At the r2SCAN meta-GGA level, KNa$_7$Ba$_4$Mg$_4$(PO$_4$)$_8$ (space group P1) (metal: Na) shows an onset voltage of reduction relative to sodium of 0.84 V, a specific capacity for the first step of reduction by sodium of 47 mAh/g, an oxidation potential vs. Na metal of 3.66 V and a gravimetric capacity from sodium released in the initial oxidation step of 47 mAh/g.